Calculated properties

compound; symmetry; case; theory; remark; mean electron mass [m_e]
CuAu-ordered AlInAs2; P-4m2; +1.6% uniaxial strain along [110]; PBEsol+D3; -; 0.06
orthorhombic NbO5Ta; Pmn21, no. 31; -; PBEsol; -; 0.54
trigonal Hf2S6Zr; P-3m1, no. 164; -; optB88-vdW; -; 0.64
orthorhombic MgO5Zr2; Cmcm, no. 63; -1.5% (001) biaxial strain; PBEsol; -; 1.30
hexagonal BrFMg; P63/mmc, no. 194; uniaxially strained by +2.4% along [1-100], zero transverse strain; PBEsol; -; 0.38
orthorhombic BrI2PbRb; Pmmm, no. 47; at a pressure of 8 GPa; LDA; doubtful: the gap is so narrow that the bands may be inverted; 0.20
rhombohedral AlGaIn2O6; R-3, no. 148; at a pressure of 15 GPa; GLLB-SC; -; 0.31
cubic FTl; Fm-3m, no. 225; -; r2SCAN+rVV10; -; 0.27
Mo2SSe3; -; 2D slab; r2SCAN; -; 0.49
monoclinic CdMnTe2; Cm, no. 8; -0.75% (001) biaxial strain; PBEsol; doubtful; 1.27
triclinic H2O3S; P1, no. 1; -; r2SCAN+D3(BJ); -; 1.45
rhombohedral Hf5N8Sn; R-3m, no. 166; -2% (0001) biaxial strain; PBE; -; 0.31